Simulation summary

Formula; Space group; Theory; Calculated VBM–CBM gap [eV]
Bi2Ca2KCs; P4mm; DFT (LDA); 1.02
Co4TaNb3Si4; Pmm2; HISS; 0.00